{"compound": "Br4 Cl2 Cs2 Np1", "space_group": "C2/m", "method": "r2SCAN+rVV10", "electron effective mass along [100] [mₑ]": 6.2, "effective mass of electrons along the crystallographic b axis [mₑ]": 17}
{"compound": "Cs1 K1 O3 Si1", "space_group": "P-1", "method": "r²SCAN", "electron m* at 3° relative to [101] [mₑ]": 0.42, "electron m* at 13° relative to [10−1] [mₑ]": 0.44, "electron effective mass m* along a direction tilted 9° from the reciprocal axis b* [mₑ]": 0.46}
{"compound": "Cr1 Mn1 O8 P2", "space_group": "P1", "method": "r2SCAN+U", "electron m* at 2° relative to [11−1] [mₑ]": 1.3, "electron m* at 10° relative to [1−1−1] [mₑ]": 8.6, "electron m* at 10° relative to [1−11] [mₑ]": 27}
{"compound": "C20H22N2O", "space_group": "P1", "method": "r2SCAN+rVV10", "electron m* at 4° relative to [110] [mₑ]": 3.9, "electron m* at 3° relative to [1−10] [mₑ]": 8.5, "effective mass of electrons at an angle of 3° to the normal of the ab plane [mₑ]": 29}
{"compound": "Pb2 Rb2 S4 Sr1", "space_group": "C2/m", "method": "r2SCAN+rVV10", "effective mass of electrons along the crystallographic b axis [mₑ]": 0.20, "m_e* at 19° from c [mₑ]": 0.80, "m_n* at 19° to the bc-plane normal [mₑ]": 3.2}
{"compound": "La1 Na1 O7 P2", "space_group": "Pnma", "method": "r²SCAN", "electron effective mass along [100] [mₑ]": 11}
{"compound": "Cs2 P3 Se6", "space_group": "P2_1/c", "method": "r2SCAN+rVV10", "effective mass of electrons at an angle of 13° to the normal of the ab plane [mₑ]": 1.2, "electron mass transverse to that direction [mₑ]": 0.43}
{"compound": "Rb2Ni(SO4)2·6H2O", "space_group": "P21/c", "method": "r2SCAN+U", "effective mass of electrons along the crystallographic b axis [mₑ]": 33}
{"compound": "SrGe2F6", "space_group": "C2/m", "method": "r2SCAN+rVV10", "electron effective mass along [100] [mₑ]": 0.52, "effective mass of electrons along the crystallographic b axis [mₑ]": 1.1, "m_e* (⊥ ab) [mₑ]": 1.5}
{"compound": "olivine-type calcium orthogermanate", "method": "r²SCAN", "effective mass of electrons along the crystallographic b axis [mₑ]": 0.47, "effective electron mass in the c direction [mₑ]": 0.47, "electron effective mass along [100] [mₑ]": 0.49}
{"compound": "Sr2PaP3", "space_group": "C2/m", "method": "r2SCAN+rVV10", "electron m* at 2° relative to [101] [mₑ]": 0.48, "effective mass of electrons along the crystallographic b axis [mₑ]": 0.67, "electron m* at 2° relative to [10−1] [mₑ]": 1.6}
{"compound": "MgFeAlO4", "space_group": "P4122", "method": "r2SCAN+U", "effective electron mass in the c direction [mₑ]": 3.8}
{"compound": "C10H7F3N2O2S", "space_group": "P-1", "method": "r2SCAN+rVV10", "effective mass m_n* for electrons 2° away from the a axis [mₑ]": 6.9, "m_e* at 12° from c [mₑ]": 40}
{"compound": "K2 Ni3 S4", "space_group": "Fmmm", "method": "r²SCAN", "electron effective mass along [100] [mₑ]": 0.80, "effective electron mass in the c direction [mₑ]": 1.2, "effective mass of electrons along the crystallographic b axis [mₑ]": 2.2}
{"compound": "Ca6 Mn7 O24 Sr2 Ti1", "space_group": "P1", "method": "r2SCAN+U", "electron m* at 6° relative to [101] [mₑ]": 0.42, "electron m* at 6° relative to [10−1] [mₑ]": 0.43, "effective mass of electrons along the crystallographic b axis [mₑ]": 16}
{"compound": "F6 Re1 Tl2", "space_group": "P-3m1", "method": "r²SCAN", "electron effective mass in the ab plane [mₑ]": 15, "effective electron mass in the c direction [mₑ]": 40}
{"compound": "8H perovskite NaBa4Ru3O12", "method": "r²SCAN", "electron effective mass in the ab plane [mₑ]": 3.8}
{"compound": "CaN2Br2", "space_group": "C2/m", "method": "r2SCAN+rVV10", "electron effective mass along [100] [mₑ]": 0.73, "effective mass of electrons along the crystallographic b axis [mₑ]": 1.0, "m_e* (⊥ ab) [mₑ]": 3.1}
{"compound": "Ca1 O2 S1 Sn1", "space_group": "P4mm", "method": "r²SCAN", "electron effective mass in the ab plane [mₑ]": 0.23, "effective electron mass in the c direction [mₑ]": 0.17}
{"compound": "Cs3 Dy1 S6 Y2", "space_group": "C2/m", "method": "r2SCAN+rVV10", "electron effective mass along [100] [mₑ]": 0.44, "effective mass of electrons along the crystallographic b axis [mₑ]": 0.45, "m_e* (⊥ ab) [mₑ]": 0.57}
{"compound": "Cl6 In1 K1 Sn1", "space_group": "P312", "method": "r2SCAN+rVV10", "electron effective mass in the ab plane [mₑ]": 1.1, "effective electron mass in the c direction [mₑ]": 0.90}
{"compound": "germanium difluoride (GeF2)", "space_group": "C2/c", "method": "r2SCAN+rVV10", "effective mass of electrons at an angle of 12° to the normal of the ab plane [mₑ]": 0.71, "effective mass of electrons along the crystallographic b axis [mₑ]": 0.92, "effective mass m_n* for electrons 12° away from the a axis [mₑ]": 2.2}
{"compound": "lithium permanganate (LiMnO4)", "space_group": "Cmcm", "method": "r²SCAN", "effective electron mass in the c direction [mₑ]": 1.4, "effective mass of electrons along the crystallographic b axis [mₑ]": 1.5, "electron effective mass along [100] [mₑ]": 2.5}
{"compound": "Ba3GeO4", "space_group": "Pmn21", "method": "r²SCAN", "electron effective mass along [100] [mₑ]": 0.77, "effective mass of electrons along the crystallographic b axis [mₑ]": 2.0, "effective electron mass in the c direction [mₑ]": 2.0}